Calculated properties

Formula, Symmetry, Case, Theory, Result
In4PAs3, "Pmm2, no. 25", -, GFN1-xTB (tight binding), average volume per atom 27.7 Å3/atom
Pb3GeS4, P4/mmm, -, SevenNet-0 (machine-learned potential), lowest zone-center optical phonon frequency (negative if imaginary) -184.3 cm^-1
Fe2YSi2, "I4/mmm, no. 139", in the Fe2ZrSi2 lattice, rev-vdW-DF2, D(E) averaged from about 0.2 eV below to about 0.2 eV above EF 0.889 states/eV per atom
RuSe2, "Pnnm, no. 58", -, PBE0@PBE, computed direct band gap 2.505 eV